Li2YBiI6 [P21/m] by r2SCAN+D4 → volume 37.9 Å³ per atom
HCl3O5 [P1, triclinic] by r2SCAN+D4 → volume 17.7 Å³ per atom
NbTi [Cmmm, orthorhombic] by PBE → volume 17.6 Å³ per atom
wolframite-type ferric vanadate by r2SCAN+rVV10 → magnetic moment 0.00 μB per atom